Calculated properties

RbSnAlF6 [P1, No. 1]; DFT (r2SCAN) (remark: doubtful); E_f: -3.21 eV atom⁻¹
V5Al [Cmmm, No. 65]; DFT (LDA); E_f: -0.09 eV atom⁻¹
TaVWRu [P4mm]; optB88-vdW; E_f: -0.23 eV atom⁻¹
YRuRh2C [P4/mmm, No. 123]; DFT (LDA) (remark: doubtful: it includes the strain energy of another functional's geometry); E_f: -0.41 eV atom⁻¹
Rb3WO3F3 [R3, No. 146]; mBEEF; E_f: -2.75 eV atom⁻¹
Sn2Zn2Se3Te [C2]; hybrid DFT (HSE06) (remark: doubtful: it relaxed to a cell whose proportions differ from the given one's by over 8%); E_f: -0.46 eV atom⁻¹
TiTa3Si2 [Fmm2, No. 42]; DFT (LDA) (remark: doubtful: it includes the strain energy of another functional's geometry); E_f: -0.63 eV atom⁻¹
Hf3ZrC2N2 [P4mm, No. 99]; DFT (PBEsol); E_f: -1.49 eV atom⁻¹
RbAuF6 [R-3, No. 148]; DFT (r2SCAN); E_f: -1.71 eV atom⁻¹
Pb4CoCuAg2N2 [I4/mmm, No. 139]; DFT (LDA) (remark: doubtful: it includes the strain energy of another functional's geometry); E_f: 0.26 eV atom⁻¹
Ba2Ag2AsP [P-6m2, No. 187]; hybrid DFT (HSE06); E_f: -0.88 eV atom⁻¹
LaNiGa [C2/m, No. 12]; DFT (LDA) (remark: doubtful: it includes the strain energy of another functional's geometry); E_f: -0.52 eV atom⁻¹
Ru2Al3 [P-3m1, No. 164]; SCAN; E_f: -0.60 eV atom⁻¹
In2Pb [C2/m]; PET-MAD-S 1.6 (machine-learned potential); E_f: 0.01 eV atom⁻¹
Si6Sn2CGe3 [Fmm2, No. 42]; optB86b-vdW (remark: doubtful: it includes the strain energy of another functional's geometry); E_f: 0.27 eV atom⁻¹
ordered Ba0.25Sr0.75Al2 [P3m1, No. 156]; DFT (LDA) (remark: doubtful: it includes the strain energy of another functional's geometry); E_f: -0.27 eV atom⁻¹